Calculated properties

Within r2SCAN meta-GGA, RhNiCu₂(11-20) [R-3m] (6.4 Å film) is found to have a workfunction of 4.55 eV.